| Crystal | Symmetry | Method | Result | experiment |
|---|---|---|---|---|
| thallium trichlorostannate | Pnma | GGA-PBE | formation enthalpy -1.06 eV atom⁻¹ | - |
| lithium nickelate | C2 | r²SCAN | density ρ 4.96 g/cm3; formation energy ΔEcp relative to the most competing phases 10 meV/atom; cohesive energy (E_coh) 4.52 eV atom⁻¹ | LiNiO2 (R-3m): density 4.8 g/cm³ |
| Cu2(OH)F3 | Pc | r²SCANh | largest atomic magnetic moment 0.78 μ_B; μ0M 0.00 T; energy gain of the FM state over the most stable alternative spin configuration -15 meV per magnetic atom | - |
| vacancy-ordered double perovskite potassium hexachlorotitanate(IV) | Fm-3m | GGA-PBE | formation enthalpy -1.83 eV atom⁻¹ | formation enthalpy -1747 kJ/mol |